Calculations on the (100) facet of Ti2NbZn intermetallic (I4/mmm) (5.9 Å thick film) with TM yield a computed VBM–CBM gap of 0.00 eV. Calculations on a film with its surfaces parallel to the (101) planes of Mg5PdAg4 intermetallic (approx. thickness: 13 Å, orientation: {510} (parent cubic basis), substitution: Li for outermost Ag) with HSE06 hybrid DFT yield a computed VBM–CBM gap of 0.00 eV.